Computed values

Crystal; Space group; Functional; Result
MgIrGa3; #11; DFT-r2SCAN; "states at the Fermi level per eV per atom of its element (Ir 5d) 0.39; states at the Fermi level per eV per atom of its element (Ga 4s) 0.048; states at the Fermi level per eV per atom of its element (Ga 4p) 0.20"
Rh6Sn5B2; P-62m; DFT-r2SCAN; "states at the Fermi level per eV per atom of its element (Rh 4d) 0.29; states at the Fermi level per eV per atom of its element (Sn 5s) 0.059; states at the Fermi level per eV per atom of its element (Sn 5p) 0.16; states at the Fermi level per eV per atom of its element (B 2p) 0.096"